We ran SevenNet-0 (machine-learned potential) on ordered Sr0.25Ba0.75S in R-3m, #166 and found that its formation enthalpy is -2.1 eV/atom. We ran DFT (LDA) on LiRhS2 in P-3m1, #164 (remark: doubtful: it includes the strain energy of another functional's geometry) and found that its formation enthalpy is -1.0 eV/atom. We ran DFT (LDA) on ordered AgI0.75Br0.25 in I-42m, #121 (remark: doubtful: it includes the strain energy of another functional's geometry) and found that its formation enthalpy is -0.4 eV/atom. When Rh3Ni2 in C2/m is calculated with PET-OMat-S (machine-learned potential), the formation enthalpy is 0.0 eV/atom.